{"compound": "C", "space_group": "Fd-3m", "system": "V on C's site, charge +1, V relaxed off the site, no free-carrier scattering, 1e20 defects/cm³, 300 K, relaxation-time approximation", "method": "r2SCAN + T-matrix and Boltzmann transport", "remark": "this method missed its lab check on dopants that give free carriers", "frequency at which the cumulative κ_L reaches 50% of its total [THz]": 5.0, "phonon mean free path at 50% cumulative thermal conductivity [nm]": 1800}
{"compound": "LiPt", "space_group": "P-6m2, no. 187", "method": "PBEsol + Boltzmann transport", "remark": "the same calculation in r2SCAN missed its lab check", "electron mean free path in the a direction at 295 K, as the ρλ product over the electron-phonon resistivity [nm]": 21.1, "phonon-limited electron mean free path at 295 K along the c axis, calculated as ρλ divided by the phonon-limited resistivity [nm]": 25.9, "current-weighted average electronic mean free path in the a direction at 295 K [nm]": 22.4, "current-weighted electron MFP along c at 295 K [nm]": 27.1}
{"compound": "Si-Br cleavage reaction between the OH⁻ anion and halogen-etched silicon in aqueous media (cluster model: SiH2(SiH3)-Br)", "system": "3 further explicit waters, etchant at 1 mol/L, direct path with no adduct", "method": "ωB97M-V/SMD//B3LYP-D4", "remark": "this method missed its lab check; rough, as its top isn't a saddle", "Gibbs energy of activation at 25 °C taken as the largest increase from the reactants or any preceding minimum [kJ/mol]": 31.1, "log10(k_Eyring/s⁻¹) per bond at 25 °C with 1 mol/L etchant": 7.3, "log_10 of the per-bond second-order Eyring rate constant (M⁻¹ s⁻¹) at 25 °C in the dilute limit": 7.3}
{"compound": "third transition state in the aqueous cleavage of the Zn-O bond of Zn(OH)(H2O)2-OGa(OH)2(H2O) (a cluster model of an oxide of In, Ga, Zn or Sn, such as IGZO or ITO) by oxalic acid", "system": "3 further explicit waters, etchant at 1 mol/L, a path on which the metal first binds the new group; at this point: H transfer", "method": "B3LYP-D4/C-PCM", "remark": "a structure keeps a stray imaginary mode", "length of the Zn–O bond to the leaving group [angstrom]": 2.057, "imaginary-mode frequency ν_i (magnitude) [cm-1]": 568}